## monoclinic ordered Mo₀.₅W₀.₅Pt₂Pd₂ (P2₁/m), superlattice with 2/2 periodicity
EAM (force field) results
bulk modulus: 218 GPa

## C15 LaOs₂
PET-MAD-S 1.6 (machine-learned potential) results
bulk modulus: 146 GPa

## HfCr2 (Fd-3m)
DFT-r2SCAN results
bulk modulus: 202 GPa

## orthorhombic Ba₂Au₂In intermetallic (Immm)
PET-MAD-S 1.6 (machine-learned potential) results
bulk modulus: 39 GPa

## wurtzite CdTe (P63mc)
Stillinger-Weber (force field) results
bulk modulus: 43 GPa
experiment: CdTe (phase not stated): bulk modulus = 42.4 GPa (298 K, adiabatic, from measured elastic constants)

## monoclinic Co₂CuNi₂PtSi₆ (Pm), superlattice with 1/1 periodicity
PET-OMat-S (machine-learned potential) results
bulk modulus: 158 GPa

## Ta2NbW3 (R-3m)
PET-OMAD-S (machine-learned potential) results
bulk modulus: 236 GPa

## tetragonal Ti₂Si (titanium silicide) (P4/nmm)
PET-MAD-S 1.6 (machine-learned potential) results
bulk modulus: 124 GPa